We ran DFT-r2SCAN on tetragonal (P42/nmc) ZrO2 with Al on 6.25% of the cation sites, Ge on 3.12% of the cation sites and compensating vacancies on 1.56% of the O sites (stress-free, one quasi-random Zr29Al2GeO63 cell) (remark: the same calculation in r2SCAN+rVV10 missed its lab check; the tetragonal cell is distorted, and is tetragonal only on average) and found that its one third of the trace of the static dielectric tensor at fixed strain is 34.4, its minimum principal value of the static relative permittivity tensor at fixed strain is 20.7, its intermediate principal low-frequency dielectric constant at constant strain, ionic plus electronic is 37.5 and its highest principal static relative permittivity at constant strain is 45.1.
When the gas-phase dissociation GeCl2(OiPr)⁻ → GeCl(OiPr) + Cl⁻ is calculated with ωB97M-V//ωB97X-D3(BJ) (remark: not checked against measurements), the fragmentation energy at 0 K is 1.81 eV.
When the dissociation of adsorbed CH₃NH into adsorbed CH₃ and NH on Si-terminated hexagonal MoSi₂(101̄1) is calculated with harmonic transition-state theory on optB88-vdW//rev-vdW-DF2 (remark: the same calculation in rev-vdW-DF2 missed its lab check on barriers), the log10 of the forward rate constant in s⁻¹ at 200 °C is -9.1, the log10 of the forward rate constant in s⁻¹ at 300 °C is -5.1, the log10 of the forward rate constant in s⁻¹ at 400 °C is -2.2 and the log10 of the backward rate constant in site⁻¹ s⁻¹ at 300 °C and unit coverages is -9.5.
When a threefold-coordinated Si atom (Si_3≡Si•) near the interface of HfO₂/SiO₂ on Si(001) (0.6 Å into the Si from interface 4, the lower (001) face of Si against SiO2, total charge 0, reaction: Si• + H2 → Si-H + H) is calculated with r2SCAN+rVV10 (remark: one path at one site in one model; the released atom ends up bonded, not free; an end point may not be fully relaxed; more than one step, with one saddle converged; the same calculation in HSE06 missed its lab check), the saddle-point energy relative to the neutral dangling bond and H₂ at infinite separation is 1.17 eV.
We ran LC-ωPBE-D3(BJ)/SMD//B3LYP-D4 on the aqueous cleavage of the Ga-P bond of Ga(OH)2(H2O)-PH2 (a cluster model of GaP) by acid hydrolysis with H3O⁺ (2 further explicit waters, etchant at 1 mol/L, hydrolysis) (remark: this method missed its lab check; includes the metal's uptake of water; the metal may hold too few waters) and found that its G_rel of the reactant complex (RC) at 25 °C, with the infinitely separated reactants set to zero is -25.2 kJ mol⁻¹, its Gibbs energy of the first transition state relative to the separated reactants (3 H transfers, 25 °C) is 30.3 kJ/mol and its Gibbs free energy change from the separated reactants to the product complex at 25 °C is -21.3 kJ mol⁻¹.
When the reaction SiHCl3(g) → SiHCl2* + Cl* (dissociative adsorption) at the two atoms of one dimer (bare Si and bare Si) on H-precovered Si(001)-(2×1), reaction site excepted, with one Sb atom as the nearest non-bonded top-layer neighbour of like type (hydrogen-free antimony atom, 2.36 nm² lateral cell) is calculated with rev-vdW-DF2//r2SCAN+rVV10 (remark: r2SCAN+rVV10 missed its lab check on barriers), the E_a (relative to the adsorbed state) is 0.20 eV, the apparent activation energy (TS relative to the separated reactants) is -0.21 eV, the reverse activation barrier E_a(rev) is 2.09 eV and the overall reaction barrier, maximum energy rise from any state to a subsequent state is 0.20 eV.
We ran CCSD(T)-corrected RPA+rSE//r2SCAN+rVV10 on AlMe2Cl adsorbed on bare Si(111), with adatoms and rest atoms (2×2) (0.65 intact molecules per nm²) (remark: not checked against measurements; partly dissociated, with a bond stretched by over 18%; counts from the monomer, though the vapour can be largely dimers; at best metastable, as a reacted form is lower in r2SCAN+rVV10) and found that its electronic adsorption energy ΔE_ads, exothermic negative is -1.61 eV.
We ran r2SCAN+rVV10 on Ge-alloyed polar Pca2₁ Hf₀.₅Zr₀.₅O₂ with Ge on 6.25% of cation sites ((001) epitaxial film, -2% biaxial strain, alloy modeled by one Hf₁₅Zr₁₅Ge₂O₆₄ SQS) and found that its density is 8.323 g/cm^3 and its effective polar-mode frequency is 319 cm^-1.